Computed values

wurtzite-structure Ga0.75Sc0.25N with 12.5% of its cation sites occupied by La, zero pressure, one Ga30Sc12La6N48 SQS by DFT (LDA) (remark: not checked against measurements) → longitudinal sound speed along c at open circuit 6.40 km/s
wz-ZnO, -2% biaxial strain in the (0001) plane of the film by DFT-PBEsol (remark: not checked against measurements) → longitudinal sound speed along c at open circuit 6.77 km/s
wurtzite AlN with La on 4.17% of the cation sites, stress-free, one quasi-random Al46La2N48 cell by DFT-HSE06 → longitudinal sound speed along c at open circuit 10.41 km/s
B-doped wurtzite AlN with B on 16.7% of cation sites, confined to alternate (0001) planes, Al40B8N48 periodic cell, no epitaxial constraint, relaxed lattice by DFT-PBEsol → longitudinal sound speed along c at open circuit 11.24 km/s
anion-substituted WZ AlN ([P] = 2.08% of anions), Al48PN47 periodic cell, no epitaxial constraint, relaxed lattice by DFT-HSE06 → longitudinal sound speed along c at open circuit 11.07 km/s
wurtzite AlN with La on 33.3% of the cation sites, (0001) film at -1% biaxial strain, one quasi-random Al32La16N48 cell by DFT-PBEsol (remark: not checked against measurements) → longitudinal sound speed along c at open circuit 6.97 km/s
wurtzite-structure Al0.75Sc0.25N with 8.33% of its cation sites occupied by Gd, zero pressure, one Al32Sc12Gd4N48 SQS by r2SCAN+rVV10 → longitudinal sound speed along c at open circuit 8.31 km/s
wurtzite-structure AlN with 33.3% of its cation sites occupied by Sc, film orientation (0001), +3% biaxial strain, Al32Sc16N48 simulation cell, one quasi-random structure by DFT (LDA) (remark: not checked against measurements) → longitudinal sound speed along c at open circuit 8.08 km/s
wurtzite AlN with Ga on 16.7% of the cation sites and Y on 16.7% of the cation sites, stress-free, one quasi-random Al32Ga8Y8N48 cell by DFT-HSE06 → longitudinal sound speed along c at open circuit 8.74 km/s
wurtzite GaN with Sr on 8.33% of the cation sites and Ge on 8.33% of the cation sites, stress-free, one quasi-random Ga40Sr4Ge4N48 cell by r2SCAN+rVV10 (remark: not checked against measurements) → longitudinal sound speed along c at open circuit 7.46 km/s
wurtzite Al0.75Sc0.25N:Be (18.8% of cation sites) with compensating N vacancies (6.25% of N sites), zero pressure, one Al27Sc12Be9N45 SQS by r2SCAN+rVV10 → longitudinal sound speed along c at open circuit 8.58 km/s
wurtzite GaN with Sc on 8.33% of the cation sites, (0001) film at -3% biaxial strain, one quasi-random Ga44Sc4N48 cell by r2SCAN+rVV10 (remark: not checked against measurements) → longitudinal sound speed along c at open circuit 8.35 km/s
wurtzite AlN with Mg on 8.33% of the cation sites and Ge on 8.33% of the cation sites, stress-free, one quasi-random Al40Mg4Ge4N48 cell by DFT-r2SCAN → longitudinal sound speed along c at open circuit 10.49 km/s
wurtzite AlN with 25% Mg and 25% Sn on the cation sublattice, zero pressure, one Al24Mg12Sn12N48 SQS by DFT-r2SCAN → longitudinal sound speed along c at open circuit 8.33 km/s
wurtzite-structure Al0.75Sc0.25N with 25% of its cation sites occupied by Ga, zero pressure, one Al24Sc12Ga12N48 SQS by DFT-HSE06 → longitudinal sound speed along c at open circuit 8.57 km/s
wurtzite GaN with 12.5% Li and 25% Hf on the cation sublattice, zero pressure, one Ga30Hf12Li6N48 SQS by DFT-PBEsol (remark: not checked against measurements) → longitudinal sound speed along c at open circuit 5.34 km/s
Ge-doped wurtzite AlN with Ge on 6.25% of cation sites and charge-compensating vacancies on 2.08% of cation sites, zero pressure, one Al44Ge3N48 SQS by r2SCAN+rVV10 → longitudinal sound speed along c at open circuit 10.70 km/s
Hf-doped wurtzite AlN with Hf on 6.25% of cation sites and charge-compensating vacancies on 2.08% of cation sites, film orientation (0001), +1% biaxial strain, Al44Hf3N48 simulation cell, one quasi-random structure by DFT-PBEsol (remark: not checked against measurements) → longitudinal sound speed along c at open circuit 9.04 km/s
wurtzite-structure ZnO with 25% of its cation sites occupied by Ca, film orientation (0001), -3% biaxial strain, Zn36Ca12O48 simulation cell, one quasi-random structure by DFT-r2SCAN (remark: not checked against measurements) → longitudinal sound speed along c at open circuit 6.44 km/s
wurtzite AlN with 8.33% Ca and 4.17% Ta on the cation sublattice, zero pressure, one Al42Ca4Ta2N48 SQS by DFT-HSE06 → longitudinal sound speed along c at open circuit 9.51 km/s
wurtzite AlN with Zn on 8.33% of the cation sites and Ti on 8.33% of the cation sites, (0001) film at +2% biaxial strain, one quasi-random Al40Zn4Ti4N48 cell by DFT-r2SCAN (remark: not checked against measurements) → longitudinal sound speed along c at open circuit 9.56 km/s
wurtzite-structure Ga0.75Sc0.25N with 2.08% of its cation sites occupied by In, zero pressure, one Ga35Sc12InN48 SQS by DFT-r2SCAN (remark: not checked against measurements) → longitudinal sound speed along c at open circuit 7.30 km/s
wurtzite ZnO with 25% Li and 25% Sc on the cation sublattice, zero pressure, one Zn24Li12Sc12O48 SQS by DFT-PBEsol (remark: not checked against measurements) → longitudinal sound speed along c at open circuit 5.83 km/s
Y-doped wurtzite Zn0.67Mg0.33O with Y on 8.33% of cation sites and charge-compensating vacancies on 4.17% of cation sites, zero pressure, one Zn26Mg16Y4O48 SQS by DFT (LDA) (remark: not checked against measurements) → longitudinal sound speed along c at open circuit 6.41 km/s
wurtzite Al0.67Sc0.33N with B on 16.7% of the cation sites, stress-free, one quasi-random Al24Sc16B8N48 cell by r2SCAN+rVV10 → longitudinal sound speed along c at open circuit 8.56 km/s
wurtzite-structure AlN with 12.5% of its cation sites occupied by Sc, zero pressure, one Al42Sc6N48 SQS by DFT (LDA) → longitudinal sound speed along c at open circuit 9.94 km/s
anion-substituted WZ Al0.75Sc0.25N ([P] = 2.08% of anions), zero pressure, one Al36Sc12PN47 SQS by DFT (LDA) → longitudinal sound speed along c at open circuit 9.10 km/s
Ge-doped wurtzite AlN with Ge on 18.8% of cation sites and charge-compensating vacancies on 6.25% of cation sites, zero pressure, one Al36Ge9N48 SQS by r2SCAN+rVV10 → longitudinal sound speed along c at open circuit 9.81 km/s
wurtzite GaN with B on 4.17% of the cation sites, (0001) film at -2% biaxial strain, one quasi-random Ga46B2N48 cell by DFT-r2SCAN (remark: not checked against measurements) → longitudinal sound speed along c at open circuit 8.50 km/s
wurtzite Al0.75Sc0.25N with 4.17% Mg and 4.17% Zr on the cation sublattice, zero pressure, one Al32Sc12Zr2Mg2N48 SQS by DFT-r2SCAN → longitudinal sound speed along c at open circuit 8.91 km/s
wurtzite Al0.67Sc0.33N with Y on 8.33% of the cation sites, stress-free, one quasi-random Al28Sc16Y4N48 cell by r2SCAN+rVV10 → longitudinal sound speed along c at open circuit 8.33 km/s
wurtzite ZnO with 4.17% Na and 4.17% Al on the cation sublattice, zero pressure, one Zn44Na2Al2O48 SQS by r2SCAN+rVV10 (remark: not checked against measurements) → longitudinal sound speed along c at open circuit 6.50 km/s